Task: estimate the WC result for orthorhombic In2Al2GaAs4Sb (Imm2, No. 44) (remark: doubtful: it includes the strain energy of another functional's geometry).
Answer: E_mix (ref. In2Ga3As4Sb and In2Al3As4Sb, both Imm2) -4.247 meV atom⁻¹